Computed values

- bare Si(100), with buckled dimers (p(2×2)), band of the Hf-N stretch of N bonded to two C and Hf (mixed with the rock of CH3 bonded to C; skeletal bend at N bonded to two C and Hf; 2 modes per cell) at the reacting site after the step Hf(NEtMe)4 → Hf(NEtMe)3* + NEtMe*, 1.2 nm² cell: rev-vdW-DF2 (remark: the product may have lower forms) harmonic wavenumber (intensity-weighted mean) 566 cm-1